DFT results

GGA-PBEsol predicts that the (010) facet of Pd2RhIr (space group C2/m) (5.4 Å film) has a density of states within about 0.2 eV of the Fermi level of 1.755 states/eV per atom.
GGA-PBEsol gives the (001) facet of beta-Sn (4.0 Å film) (remark: doubtful) a density of states within about 0.2 eV of the Fermi level of 0.617 states/eV per atom.
GGA-PBEsol gives the (001) facet of Rh3Te4 (space group C2/m) (5.9 Å film) a density of states within about 0.2 eV of the Fermi level of 0.874 states/eV per atom.
GGA-PBE gives the (111) facet of Pt3Gd (space group Pm-3m) (11.8 Å film) a density of states within about 0.2 eV of the Fermi level of 0.871 states/eV per atom, a spin polarisation near the Fermi level of 2.45 % and a largest spin moment on one atom of 6.944 μB.